Simulation summary

tetragonal Al4N2AsSb (P-4m2); GGA-PBEsol; volume per atom: 16.6 Å³ per atom
Pd3Bi2Se2 (C2/m), -1.5% uniaxial strain along [001]; PET-MAD-S 1.6 (machine-learned potential); volume per atom: 22.3 Å³ per atom
orthorhombic ordered MnHgS1.5Te0.5 (Pmmm); HSE06 (remark: not the ground state); net magnetization: 1.24 μB/atom
C4H6O2 (Fdd2), at 2 GPa; r²SCAN; calculated band gap: 5.14 eV
rhombohedral GeSc2Se2Te2 (R-3m); GGA-PBEsol (remark: without LO-TO splitting); highest-frequency Γ mode without LO–TO splitting: 256 1/cm
hexagonal Ti2TaC (P63/mmc); HSE06; volume per atom: 14.2 Å³ per atom
Hg2MgTe3 (P-3m1); HSE06; D(E) averaged from about 0.2 eV below to about 0.2 eV above EF: 0.421 states/eV per atom
tetragonal ordered CaSn0.5Ge0.5O3 (I4/m); evGW@r2SCAN; calculated Eg (direct): 5.105 eV; median optical transition energy E_med: 12.16 eV
rhombohedral Fe2CoMn3Ni2 (R3m); r²SCAN (remark: doubtful); ΔHf: 0.10 eV atom⁻¹
hexagonal MoRuSi (P-6m2); r²SCAN; volume per atom: 13.9 Å³ per atom
trigonal Ba3RuFe2Se9 (P-3m1); HSE06; net magnetization: 0.91 μB/atom
tetragonal Zr3W2 (I4/mmm), [001] axis strained uniaxially by +0.8%; GGA-PBEsol; D(E) averaged from about 0.2 eV below to about 0.2 eV above EF: 1.490 states/eV per atom; strain energy: 0.275 meV/atom; uniaxial stress σ (positive in tension): 0.790 GPa
rhombohedral KHBr2 (R-3m); GGA-PBEsol; static relative permittivity: 6.7
K4Au2PBi (Amm2), -2% uniaxial strain along [100]; GGA-PBEsol; volume per atom: 31.0 Å³ per atom
tetragonal Hf6RuRh (I4/mmm); r²SCAN; calculated density: 13.57 g/cm3; average distance from each atom to its closest neighbor: 2.879 Å; unit cell dimension a: 4.589 Å; unit-cell edge length c: 14.81 Å; mean radius of the first coordination shell around the hafnium site: 3.122 Å
tetragonal Tl2MnSiSe4 (I-42m); HSE06; volume per atom: 27.2 Å³ per atom
tetragonal PbSnO2Br2 (P4mm); r2SCAN+rVV10; D(E) averaged from about 0.2 eV below to about 0.2 eV above EF: 0.460 states/eV per atom
orthorhombic FeIr2Co (Pmmn), under biaxial strain of +2% in the (001) plane; PBEsol+DMFT; calculated band gap: 0.00 eV
rhombohedral graphite (C) (R-3m), -2% uniaxial strain along [0001]; rev-vdW-DF2; strain energy: 0.577 meV/atom; uniaxial stress σ (positive in tension): -0.905 GPa
triclinic C8H6O4S2W (P-1), at 2 GPa; r2SCAN+rVV10; hole effective mass (harmonic mean over directions): 3.233 m0
tetragonal ZnLuAlSe4 (I-4); BEEF-vdW; hole effective mass (harmonic mean over directions): 1.658 m0
Nb4Mo8IrRh3 (Cm), +1.5% biaxial strain in the (001) plane; r²SCAN; unit cell dimension a: 10.20 Å; unit-cell edge length b: 10.17 Å; unit-cell edge length c: 7.091 Å; calculated density: 10.54 g/cm3; average distance from each atom to its closest neighbor: 2.584 Å; distance from molybdenum to the closest atom in its first coordination shell: 2.490 Å
tetragonal Sr4Bi2S (I4/mmm); r²SCAN; bulk modulus B0: 34 GPa
tetragonal Al7AsSb6 (I-4m2); HSE06; volume per atom: 28.4 Å³ per atom